Be₂SnPbSb₄ [No. 82]; r²SCAN+D3(BJ); electronic density of states near the Fermi level (within about 0.4 eV): 0.096 states/eV per atom
PtPd₂Al [No. 140], (101)-oriented surface, 6.7 Å film; HSE06 hybrid DFT; electronic density of states near the Fermi level (within about 0.2 eV): 0.381 states/eV per atom
ScBiSe3 [P21/m]; DFT (PBEsol); cell volume per atom: 27.0 Å3/atom
ordered CdS₀.₂₅Se₀.₅Te₀.₂₅ [No. 28], Al incorporated on the Cd sublattice (AlCd) (next to 1 S, 1 Se and 2 Te), 1 in 16; PET-OMAD-S (machine-learned potential); substitution energy E_sub: -0.27 eV
MnAu2Ga [Fm-3m], Cd substituting for Ga, 1 in 8; r2SCAN meta-GGA; electronic density of states near the Fermi level (within about 0.4 eV): 0.345 states/eV per atom; DOS spin polarization near EF: -22.69 %; net μ_spin per cell: 34.32 Bohr magnetons; maximum site-projected spin moment: 4.295 Bohr magnetons
Cu₂ZnSiS₂Te₂ [No. 5], Se incorporated on the Te sublattice (SeTe), 1 in 8; r²SCAN+D4; computed largest energy gap near the Fermi level: 1.110 eV; computed energy gap between occupied and unoccupied states: 1.110 eV
akimotoite (MgSiO₃), As incorporated on the Mg sublattice (AsMg), 1 in 8; HSE06 hybrid DFT; substitution energy E_sub: 9.39 eV
RhAgTe₄ [No. 10]; optB86b-vdW; electronic density of states near the Fermi level (within about 0.2 eV): 0.365 states/eV per atom
CoAg [No. 156], (112̄0)-oriented surface, 8.1 Å film; HSE06 hybrid DFT (remark: doubtful: it includes the strain energy of another functional's geometry); E_surf: 1.11 J/m²
ordered CsCaP₀.₅As₀.₅ [No. 99], neutral Cs vacancy (VCs) (next to 4 As, 4 Ca, 4 Cs and 2 P), 48-atom cell, from the pure elements; HSE06 hybrid DFT (remark: doubtful: it includes the strain energy of another functional's geometry); energy of formation: 2.17 eV
Sr₃MgV₂O₉ [No. 164], Si incorporated on the vanadium sublattice (Si_V), 1 in 6; r2SCAN meta-GGA; net μ_spin per cell: 1 Bohr magnetons; maximum site-projected spin moment: 0.149 Bohr magnetons
BaCa₂Br₆ [No. 162], (112̄0)-oriented surface, 3.7 Å film; HSE06 hybrid DFT; E_surf: 0.21 J/m²
Sc₃Zr [No. 187]; PET-OMAD-S (machine-learned potential); cell volume per atom: 23.2 Å3/atom
Hf2NiC [Cmcm], (001) surface, 5.1 Å film; r2SCAN meta-GGA; average distance from each atom to its closest neighbor: 2.268 angstrom; slab thickness between the outermost nuclei: 3.567 angstrom; smallest interatomic separation: 2.146 angstrom
VGe [P213], (001) surface, 7.2 Å film; r2SCAN meta-GGA; electronic density of states near the Fermi level (within about 0.2 eV): 0.692 states/eV per atom
CsScCdCl₆ [No. 149]; HSE06 hybrid DFT; lattice parameter a: 6.760 angstrom; lattice parameter c: 7.754 angstrom; density: 2.722 g/cm3; average distance from each atom to its closest neighbor: 2.631 angstrom; smallest interatomic separation: 2.503 angstrom